## NaZnCrO4 (I-4)
r2SCAN+U results
electron mass (in the ab plane): 5.9 m_e
electron mass (along c): 4.0 m_e

## monoclinic La$_6$CO$_2$N$_3$ (#12)
r²SCAN results
electrons per atom (filled shells, La 5d): 1.5
band centre from the Fermi level (filled shells, La 5d): -2.53 eV
electrons per atom (filled shells, La 4f): 0.2
band centre from the Fermi level (filled shells, La 4f): -2.27 eV
electrons per atom (filled shells, C 2p): 3.1
band centre from the Fermi level (filled shells, C 2p): -1.14 eV

## monoclinic Nb$_2$Eu$_4$Na$_2$K$_2$O$_{13}$ (#15)
r²SCAN results
mean Bader basin volume (K): 19.2 Å³
mean Bader basin volume (Na): 8.0 Å³
mean Bader basin volume (Eu): 15.5 Å³
mean Bader basin volume (Nb): 10.2 Å³
mean Bader basin volume (O): 15.7 Å³

## tetragonal Ni$_4$Y$_8$Ba$_5$O$_{21}$ (#87)
r2SCAN+U results
electron density of states mass: 1.6 m_e
effective density of conduction states at 300 K: 5e+19 per cm³
distance to the next conduction band of its spin: 0.27 eV
distance to the conduction bottom of the other spin: 0.26 eV
hole mass: 2.6 m_e
hole density of states mass: 3.1 m_e

## monoclinic NiRbCsI$_4$ (#11)
r2SCAN+U+rVV10 results
net moment: 0.0 μB per atom

## hexagonal Ir$_6$CrW (#187)
r²SCAN results
absorption of a small sphere in water (400 to 700 nm): 6.6 μm²/μm³
absorption of a small sphere in water (700 to 1350 nm): 3.7 μm²/μm³

## tetragonal BaSiAs$_2$ (#122)
r2SCAN+rVV10 results
field gradient Vzz (Ba): 4.10 ×10²¹ V/m²
field gradient's asymmetry (Ba): 0.00
quadrupole coupling size (Ba): 23.4 MHz
highest NQR line (Ba): 11.7 MHz
field gradient Vzz (Si): 2.24 ×10²¹ V/m²
field gradient's asymmetry (Si): 0.00

## Ca4InGe (C2/c)
r²SCAN results
interband ε2 (0.5 eV): 19
interband ε2 (0.75 eV): 39
interband ε2 (1 eV): 31
interband ε2 (1.25 eV): 26
interband ε2 (1.5 eV): 22
interband ε2 (2 eV): 13